Computed values

tetragonal InSc2YN4 (I-4m2) by PBEsol → minimum optical phonon frequency ω_min at the Γ point (imaginary modes negative) 139.4 cm⁻¹
tetragonal PdCoFe2 (P4/mmm) by EAM (force field) → volume 12.5 Å³/atom
trigonal HfSiGe2 (P3m1) by PBE → volume 25.2 Å³/atom
hexagonal Co3ZrB2 (P6/mmm), uniaxial strain ε = +1% along [11-20] by PET-OMAD-S (machine-learned potential) (remark: without LO-TO splitting) → highest Γ-point phonon frequency 656 cm⁻¹
trigonal Mo3ZrC2N2 (P-3m1), biaxially strained by +2% in the (11-20) plane by r2SCAN → perpendicular strain ε⊥ along the (11-20) normal -1.463 %
rutile VO2 (P4_2/mnm), biaxially strained by -1.2% in the (001) plane by rev-vdW-DF2 → density of states within about 0.2 eV of the Fermi energy 0.527 states/eV per atom, near-EF spin polarization 93.93 %, maximum spin magnetic moment on a single atom 1.027 Bohr magnetons
tetragonal Ti2LaNaO6 (I-42m), biaxially strained by +2.4% in the (001) plane by LDA (VWN) → calculated bandgap energy 1.91 eV
AuCuCd2Pb2 (F222) by LDA (remark: doubtful) → density of states within about 0.2 eV of the Fermi energy 0.348 states/eV per atom